Compound & Space group & Method & Result \\
\hline
MnNbO4 & C2/m, #12 & hybrid DFT (HSE06) & calculated E_g^dir 2.55 eV \\
C32H24N2O2 & C2, #5 & hybrid DFT (HSE06) & calculated E_g^dir 2.96 eV; calculated band gap in the presence of spin-orbit coupling 2.96 eV \\